[transition-state theory on ωB97M-V//r²SCAN+rVV10] methylated amorphous SiO₂ as a model for SiOCH, with 2.8 Si–CH₃ nm⁻² and 1.4 OH nm⁻², tricarbonyl(trimethylenemethane)ruthenium adsorbed on a full inhibitor layer of methanesulfonic acid (bound by MeSO3H + OH* → CH3SO3* + H2O; 0.7 per nm²), supercell area of 1.45 nm² (remark: not checked against measurements; one patch of a glass that a learned potential made; the slab may have a lower form; with estimated vibrations): log10 k_des (k_des in s⁻¹) for desorption of the intact molecule at 150 °C = 12.6
[transition-state theory on rev-vdW-DF2//r²SCAN+rVV10] amorphous Si₃N₄ with surface densities of 4.3 NH₂ and 4.3 NH per nm², tetrakis(dimethylamido)hafnium adsorbed on a full inhibitor layer of dichlorodimethylsilane (bound by SiMe2Cl2 + H* → SiC2H6Cl* + HCl; 2.6 per nm²), supercell area of 1.16 nm² (remark: not checked against measurements; one patch of a glass that a learned potential made; the slab has a lower form; with estimated vibrations): log10 k_des (k_des in s⁻¹) for desorption of the intact molecule at 150 °C = 12.4
[transition-state theory on rev-vdW-DF2//r²SCAN+rVV10] bare ruthenium(0001), HfCl4 adsorbed on a full inhibitor layer of pivalic acid (bound by tBuCOOH → C5H9O2* + ½ H2; 3.8 per nm²), supercell area of 1.57 nm² (remark: not checked against measurements; with estimated vibrations): log10 k_des (k_des in s⁻¹) for desorption of the intact molecule at 150 °C = 12.6
[transition-state theory on optB88-vdW//r²SCAN+rVV10] bare tungsten(110), (cyclopentadienyl)tris(dimethylamido)hafnium adsorbed on a full inhibitor layer of pyridine (bound by pyridine → C5H4N* + ½ H2; 4.7 per nm²), supercell area of 1.48 nm² (remark: not checked against measurements; with estimated vibrations): log10 k_des (k_des in s⁻¹) for desorption of the intact molecule at 150 °C = 10.0, log10 k_des (k_des in s⁻¹) for desorption of the intact molecule at 250 °C = 11.8, log10 k_des (k_des in s⁻¹) for desorption of the intact molecule at 350 °C = 12.9